1. clean Ru(0001) surface, surface Ru atom (bonded to 9 Ru, and to Mo of the adsorbate; level with the adsorbate-free surface's top heavy atom) beside reacted MoOCl4 (split into ClMoO (on Ru) and 3 × Cl (on Ru)), coverage 0.99 per nm²: RPBE ΔSCF on r²SCAN+rVV10 geometries (remark: its lab check passed, but had no case like this; other products may be lower) Ru 3d5/2 binding energy (referenced to the Fermi level, calibrated to one measured line) 279.89 eV, binding energy offset of the ruthenium 3d5/2 photoemission peak from the substrate's own peak -0.10 eV